DFT (r2SCAN) run on WFe3Ni4 (space group I4/mmm) finished: total magnetic moment per atom = 1.16 Bohr magnetons per atom
hybrid DFT (HSE06) run on trigonal NaAgBaCrV2O8 (space group P3m1, #156) finished: total magnetic moment per atom = 0.29 Bohr magnetons per atom
hybrid DFT (HSE06) run on Mn4CuTe8 (space group F-43m) finished: total magnetic moment per atom = 1.02 Bohr magnetons per atom
hybrid DFT (HSE06) run on rhombohedral RuCo2Ni2Al5 (space group R3m, #160) finished: total magnetic moment per atom = 0.24 Bohr magnetons per atom